r2SCAN predicts that Lu-doped InGaZnO4 (R3m, 11.1% of Zn sites substituted, 1.4×10²¹ cm⁻³) (crystal with separate Ga and Zn layers, neutral dopants in a periodic supercell, undoped r2SCAN lattice parameters, without SOC) (remark: the same calculation in HSE06 missed its lab check) has a Burstein–Moss shift of the undoped host at the same electron concentration in the rigid-band approximation of 1.350 eV, an optical effective mass m*_opt from rigidly filling the undoped host's conduction band with as many electrons of 0.467 m0 and a bare plasma energy for the same number of electrons in the rigid bands of the undoped host of 2.01 eV.

r2SCAN predicts that MgZnO2 (Pmc21) with Sb on 3.12% of the Zn sites (6.6×10²⁰ cm⁻³) (ordered alloy, periodic array of neutral dopants, at the undoped r2SCAN lattice, site symmetry m, no spin-orbit coupling) (remark: the same calculation in HSE06 missed its lab check; another form is close in energy, and other methods may prefer it) has a Burstein–Moss shift of the undoped host at the same electron concentration in the rigid-band approximation of 0.760 eV, an optical effective mass m*_opt from rigidly filling the undoped host's conduction band with as many electrons of 0.439 m0 and a bare plasma energy for the same number of electrons in the rigid bands of the undoped host of 1.44 eV.